Calculated properties

Calculations on Eu4Ir7Rh3B4 (R-3m) with PBE+U yield a lattice constant a of 5.571 Å and a lattice constant c of 31.64 Å.